First-principles data

When tetragonal Mo3C2 in P4/mbm (on the lattice of Mo3B2) is calculated with DFT-PBEsol, the theoretical E_gap is 0.00 eV. Experiment gives unstrained Mo3C2 (complex hexagonal, P63/mmc) a band gap of 0 eV (a metal, no gap). When monoclinic SnHg5Se5Te in P2/m (at 3 GPa) is calculated with DFT-HSE06, the theoretical E_gap is 0.00 eV.